First-principles data

HSE06+D3 gives a 2D form of HfTiS4 [C2/m] (layer count 3) a mean distance to the nearest neighbour of 2.443 Å, a height between the outermost atoms of 14.86 Å and a mean spacing of the layers of 5.994 Å. DFT (r2SCAN) predicts that the Ti4N5(100) surface [I4/m] (13.2-Å-thick slab) has a mean distance to the nearest neighbour of 1.949 Å, a distance between the film's outermost nuclei of 12.71 Å and a shortest distance between two atoms of 1.820 Å. DFT (r2SCAN) gives the wurtzite aluminum arsenide(11-20) surface (18.0-Å-thick slab) a mean distance to the nearest neighbour of 2.438 Å, a distance between the film's outermost nuclei of 16.41 Å and a shortest distance between two atoms of 2.392 Å. DFT-PBEsol predicts that the HfCrN(100) surface [P4/nmm] (7.7-Å-thick slab) (remark: doubtful) has a mean distance to the nearest neighbour of 2.051 Å, a distance between the film's outermost nuclei of 6.189 Å and a shortest distance between two atoms of 1.996 Å. HSE06+D3 gives a 2D form of CBiO3 [R-3m] (layer count 2) a mean distance to the nearest neighbour of 1.530 Å, a height between the outermost atoms of 9.438 Å and a mean spacing of the layers of 6.318 Å. DFT (r2SCAN) gives the Ta4W5(101) surface [I4/mmm] (9.1-Å-thick slab) a mean distance to the nearest neighbour of 2.648 Å, a distance between the film's outermost nuclei of 7.849 Å and a shortest distance between two atoms of 2.581 Å. DFT (r2SCAN) gives the Ti5MoC6(010) surface [C2/m] (4.6-Å-thick slab) a mean distance to the nearest neighbour of 2.116 Å, a distance between the film's outermost nuclei of 3.061 Å and a shortest distance between two atoms of 2.076 Å. hybrid DFT (HSE06) gives the (0001) surface of CdO [P63/m] (3.7 Å film) a mean distance to the nearest neighbour of 2.042 Å, a distance between the film's outermost nuclei of 1.948 Å and a shortest distance between two atoms of 2.042 Å. DFT (r2SCAN) predicts that the (10-10) surface of SrPd2Ga [P63/mmc] (3.8 Å film) has a mean distance to the nearest neighbour of 2.623 Å, a distance between the film's outermost nuclei of 3.471 Å and a shortest distance between two atoms of 2.570 Å. DFT-PBEsol predicts that the MoCo2(10-10) surface [P6_3/mmc] (8.0-Å-thick slab) (remark: doubtful) has a mean distance to the nearest neighbour of 2.358 Å, a distance between the film's outermost nuclei of 6.862 Å and a shortest distance between two atoms of 2.191 Å. DFT-PBEsol gives a (110) film of Sr2Cu (about 8 Å thick, with Au for the outermost Cu) a mean distance to the nearest neighbour of 3.176 Å, a height between the outermost atoms of 5.499 Å and a distance from a replaced site to the nearest atom of the rest of the film of 3.080 Å. hybrid DFT (HSE06) gives the ScInSe2(11-20) surface [R3m] (5.7-Å-thick slab) a mean distance to the nearest neighbour of 2.638 Å, a distance between the film's outermost nuclei of 4.447 Å and a shortest distance between two atoms of 2.529 Å. DFT (r2SCAN) gives the Mg2CdZn2S5(100) surface [I-4m2] (5.9-Å-thick slab) a mean distance to the nearest neighbour of 2.359 Å, a distance between the film's outermost nuclei of 4.357 Å and a shortest distance between two atoms of 2.277 Å. DFT (r2SCAN) predicts that the Hg2SSe(110) surface [I-42d] (8.5-Å-thick slab) has a mean distance to the nearest neighbour of 2.524 Å, a distance between the film's outermost nuclei of 6.922 Å and a shortest distance between two atoms of 2.481 Å. HSE06+D3 predicts that a 2D form of Pt3TeS4Se [R3] (1-layer) has a mean distance to the nearest neighbour of 2.413 Å, a height between the outermost atoms of 2.725 Å and a lattice constant a of 6.245 Å. rev-vdW-DF2 gives a 2D form of ScGeBiTe4 [R3m] (1-layer) a mean distance to the nearest neighbour of 2.963 Å, a height between the outermost atoms of 10.72 Å and a lattice constant a of 4.248 Å. DFT (r2SCAN) predicts that the Au3Ag2(110) surface [P4/m] (18.0-Å-thick slab) has a mean distance to the nearest neighbour of 2.845 Å, a distance between the film's outermost nuclei of 17.20 Å and a shortest distance between two atoms of 2.768 Å. hybrid DFT (HSE06) gives the lithium oxide(101) surface [P4_2/mnm] (12.4-Å-thick slab) a mean distance to the nearest neighbour of 1.857 Å, a distance between the film's outermost nuclei of 11.15 Å and a shortest distance between two atoms of 1.777 Å. DFT-PBEsol gives the Fe8Sn(001) surface [I4/mmm] (3.6-Å-thick slab) a mean distance to the nearest neighbour of 2.430 Å, a distance between the film's outermost nuclei of 2.983 Å and a shortest distance between two atoms of 2.366 Å. DFT-PBEsol predicts that the (100) surface of In6GaSn2 [C2/m] (18.6 Å film) has a mean distance to the nearest neighbour of 3.098 Å, a distance between the film's outermost nuclei of 16.57 Å and a shortest distance between two atoms of 2.932 Å. DFT (r2SCAN) gives the V5Cr3(110) surface [P4/mmm] (6.1-Å-thick slab) a mean distance to the nearest neighbour of 2.442 Å, a distance between the film's outermost nuclei of 4.065 Å and a shortest distance between two atoms of 2.434 Å. DFT-PBEsol predicts that the (100) surface of MgMnGe [P4/nmm] (3.8 Å film) has a mean distance to the nearest neighbour of 2.499 Å, a distance between the film's outermost nuclei of 2.215 Å and a shortest distance between two atoms of 2.398 Å. DFT (r2SCAN) predicts that the Ag2GaAl6(100) surface [C2/m] (12.7-Å-thick slab) has a mean distance to the nearest neighbour of 2.759 Å, a distance between the film's outermost nuclei of 11.15 Å and a shortest distance between two atoms of 2.739 Å. r²SCAN+D3(BJ) predicts that a 2D form of CuRuBr6 [C2/m] (1-layer) has a mean distance to the nearest neighbour of 2.416 Å, a height between the outermost atoms of 3.371 Å, a lattice constant a of 7.221 Å and a lattice constant b of 11.07 Å. DFT (r2SCAN) gives the Zr2Ag3(100) surface [P4/nmm] (5.2-Å-thick slab) a mean distance to the nearest neighbour of 2.855 Å, a distance between the film's outermost nuclei of 3.558 Å and a shortest distance between two atoms of 2.758 Å. DFT (r2SCAN) gives the (11-20) surface of MgScPd4Sn2 [R-3m] (11.4 Å film) a mean distance to the nearest neighbour of 2.732 Å, a distance between the film's outermost nuclei of 9.382 Å and a shortest distance between two atoms of 2.664 Å. DFT (r2SCAN) gives the thallium gallium diselenide(100) surface [I4/mcm] (4.0-Å-thick slab) a mean distance to the nearest neighbour of 2.639 Å, a distance between the film's outermost nuclei of 2.459 Å and a shortest distance between two atoms of 2.442 Å. DFT (r2SCAN) predicts that the LuNi(010) surface [Pnma] (8.0-Å-thick slab) has a mean distance to the nearest neighbour of 2.529 Å, a distance between the film's outermost nuclei of 5.883 Å and a shortest distance between two atoms of 2.349 Å. hybrid DFT (HSE06) gives the (001) surface of InAs [P42/mnm] (6.5 Å film) a mean distance to the nearest neighbour of 2.631 Å, a distance between the film's outermost nuclei of 4.763 Å and a shortest distance between two atoms of 2.624 Å. DFT-PBEsol gives the La2IrPd(010) surface [P2_1/m] (8.7-Å-thick slab) a mean distance to the nearest neighbour of 2.809 Å, a distance between the film's outermost nuclei of 6.492 Å and a shortest distance between two atoms of 2.726 Å. DFT (r2SCAN) gives the Au3Zn(11-20) surface [P-6m2] (8.7-Å-thick slab) a mean distance to the nearest neighbour of 2.632 Å, a distance between the film's outermost nuclei of 7.285 Å and a shortest distance between two atoms of 2.566 Å. hybrid DFT (HSE06) predicts that the MgHgS2(010) surface [Pna2_1] (12.2-Å-thick slab) has a mean distance to the nearest neighbour of 2.435 Å, a distance between the film's outermost nuclei of 10.57 Å and a shortest distance between two atoms of 2.358 Å.